Simulation summary

formula  space group  method  calculated band gap [eV]
BaAuGa  Pnma  r2SCAN+SOC  0.0